First-principles data

Formula; Symmetry; System; Method; Remark; Result
Zn5Se2Te3; Imm2; -; Stillinger-Weber (force field); -; "isotropic shear modulus μ (Hill approximation) 28.56 GPa; polycrystalline Young's modulus (Hill) 75.28 GPa; Poisson's ratio νH in the Hill approximation 0.318; longitudinal wave velocity of the polycrystalline aggregate 4.403 km/s; speed of sound (shear waves, polycrystal) 2.274 km/s; ΘD (elastic) 255.6 K"
Au6GeBi2; P-3m1, trigonal; (0001) facet, film 5.8 angstroms in thickness; PET-OMAD-S (machine-learned potential); -; surface formation energy 0.74 J/m^2
Y6Au5Sn; Cmmm, orthorhombic; (010) facet, film 22.8 angstroms in thickness; HISS; doubtful: it includes the strain energy of another functional's geometry; surface formation energy 1.06 J/m^2
YIr3; C2/m, monoclinic; neutral point defect H_{i}, simulation box of 36 atoms; HSE06; -; density of states within about 0.4 eV of the Fermi energy 0.604 states/eV per atom
HoH2O2Cl; P2_1/m, monoclinic; -; SevenNet-l3i5 (machine-learned potential); -; formation enthalpy -2.10 eV per atom
VSe2; P-6m2; sheet, 2 layers; SCAN+rVV10; -; net magnetization 0.33 μB/atom
TiRh8; -; (110) film, about 11 Å thick ({100} on the underlying cubic axes), with Pt for the outermost Rh; HSE06; -; theoretical VBM–CBM gap 0.00 eV
Pb2SnS2Te; P-3m1, trigonal; neutral point defect Te_{S}, pure-element reservoirs, 24-atom supercell; LDA; doubtful: it includes the strain energy of another functional's geometry; defect formation enthalpy ΔHf 0.31 eV
Ca2PtPd; Fm-3m; -; r2SCAN; -; "density of states within about 0.2 eV of the Fermi energy 0.223 states/eV per atom; average vF 5.692 10⁵ m/s"
YSeO3F; P2_1/c, monoclinic; point defect H_{O} (3-fold site), substitution level 1/12; r2SCAN; -; ΔE_sub 4.48 eV
Sr2Ag2PBi; P3m1, trigonal; (11-20) facet, film 6.9 angstroms in thickness; HSE06; doubtful: it includes the strain energy of another functional's geometry; surface formation energy 0.48 J/m^2
WPt9In2; P4/mmm, tetragonal; neutral point defect V_{Pt} (site 2 of 4), simulation box of 24 atoms; r2SCAN+SOC; -; density of states within about 0.4 eV of the Fermi energy 0.475 states/eV per atom
MoAl5; C2/c, monoclinic; point defect Sb_{Mo}, substitution level 1/6; SOGGA11; doubtful: it includes the strain energy of another functional's geometry; ΔE_sub 4.02 eV
AmCl3; P63/m; (0001) surface, 8.2 Å film; PBEsol; -; "mean distance to the closest neighbouring atom 2.686 angstrom; film thickness measured between the outermost atomic centers 6.839 angstrom; closest atom–atom distance 2.661 angstrom"
Hf5ScRu4Ga2; I4/mmm, tetragonal; -; PET-OMAD-S (machine-learned potential); -; formation enthalpy -0.62 eV per atom
PtRh3Al4; Im-3m; -; PBEsol; -; formation enthalpy -1.04 eV per atom
ordered CdS0.125Te0.875; Amm2, orthorhombic; point defect Se_{Te} (site 4 of 4), substitution level 1/14; r2SCAN; -; "theoretical maximum bandgap in the neighbourhood of the Fermi energy 1.018 eV; theoretical ε(lowest unoccupied) − ε(highest occupied) 1.018 eV"
Ca2NiC2; P-3m1; -; HSE06; -; density of states within about 0.4 eV of the Fermi energy 0.411 states/eV per atom
Pb7S5SeTe; Cm, monoclinic; neutral point defect Cu_{i}, simulation box of 42 atoms; r2SCAN; -; displacement d_max of the most displaced host atom 0.248 angstrom
Hf4MoGe3; I4/mcm, tetragonal; (100) facet, film 10.4 angstroms in thickness; HSE06; -; theoretical VBM–CBM gap 0.00 eV
BaSrTiNbO6; F-43m, cubic; point defect Sc_{Sr}, substitution level 1/4; r2SCAN; doubtful: the k-mesh, or the interpolation on it, may be too coarse; density of states within about 0.4 eV of the Fermi energy 0.264 states/eV per atom
La2CuSi; R3m; (11-20) surface, 8.4 Å film; PBEsol; -; surface formation energy 1.09 J/m^2
Fe8Ir; I4/mmm, tetragonal; (100) facet, film 8.5 angstroms in thickness; PET-OMat-S (machine-learned potential); -; surface formation energy 2.55 J/m^2
MoRu2; P63/mmc; -; rMS-RPBEl; -; mean atomic volume 14.2 Å³ per atom